Simulation summary

diamond cubic silicon (space group Fd-3m), Sc in an interstitial position (Sc_i), spin-3/2 center with charge 0 and near-T_d symmetry; PBEsol on HSE06 geometries (remark: the ground state is unsure; sensitive to the k-mesh); net spin on all the Sc atoms: 0.47 electrons; net spin on all the Si atoms: 2.53 electrons